Ag6SiF12 (R-3) was studied in r2SCAN, where its plasma frequency equals 0.59 eV, its rms Fermi velocity equals 0.70 ×10⁵ m/s, its resistivity times mean free path equals 106 ×10⁻¹⁶ Ω m², its lowest plasma frequency equals 0.30 eV, its highest plasma frequency equals 0.69 eV and its resistivity times mean free path along best axis equals 78.2 ×10⁻¹⁶ Ω m².
Within r2SCAN, MoSn2 (P6222) is found to have an electrons per atom (filled shells, Mo 4d) of 5.5, a band centre from the Fermi level (filled shells, Mo 4d) of -2.26 eV, an electrons per atom (filled shells, Sn 5s) of 1.4, a band centre from the Fermi level (filled shells, Sn 5s) of -7.29 eV, an electrons per atom (filled shells, Sn 5p) of 2.5 and a band centre from the Fermi level (filled shells, Sn 5p) of -3.21 eV.
Within r2SCAN+rVV10, SrPb5Te6 (C2/m) is found to have a nearest neighbours (Pb–Te) of 3.23 Å and a nearest neighbours (Sr–Te) of 3.29 Å.
Within r2SCAN+rVV10, C16H15ClN2O2S (P-1) is found to have a distance to the next valence band of 0.00 eV.